Calculated properties

* solid Fe(C13H9)(C5H5) (C13H9 has SMILES c1ccc2c(c1)cc1cccc[c-]12), molecular crystal, space group Cmc21, 2 formula units per primitive cell: rev-vdW-DF2 (remark: this method missed its lab check on differences between like compounds) change in zero-point energy on sublimation -2.9 kJ/mol
* the sublimation 1/2 Zn2(C17H32N3)2(Et)2(s) → ZnC19H37N3(g) (C17H32N3 has SMILES CCN(CC)C(=NC1CCCCC1)[N-]C1CCCCC1), molecular crystal, space group P-1: rev-vdW-DF2 (remark: this method missed its lab check on differences between like compounds) change in zero-point energy on sublimation -4.2 kJ/mol
* solid Pd(C10H5F7NO)2 (C10H5F7NO has SMILES [O-]C(=Cc1ccccn1)C(F)(F)C(F)(F)C(F)(F)F), molecular solid, P21/c, 2 f.u. per primitive cell: rev-vdW-DF2 (remark: this method missed its lab check on differences between like compounds) change in zero-point energy on sublimation -2.5 kJ/mol
* sublimation Al2(C5H10N)2(Me)4(s) → Al2(C5H10N)2(Me)4(g) (C5H10N has SMILES [NH-]C1CCCC1), molecules packed in space group P41212, Z(primitive) = 4: rev-vdW-DF2 (remark: this method missed its lab check on differences between like compounds) change in zero-point energy on sublimation -3.3 kJ/mol
* solid-phase Ti(C12H23P)2Cl4 (with C12H23P given by the SMILES C1CCC(PC2CCCCC2)CC1), molecular solid, P21/c, 2 f.u. per primitive cell: rev-vdW-DF2 (remark: this method missed its lab check on differences between like compounds) change in zero-point energy on sublimation -2.6 kJ/mol
* solid Fe(C5H3BrI)(C5H5) (C5H3BrI has SMILES Brc1c[cH-]cc1I), molecules packed in space group P212121, Z(primitive) = 4: rev-vdW-DF2 (remark: this method missed its lab check on differences between like compounds) change in zero-point energy on sublimation -1.2 kJ/mol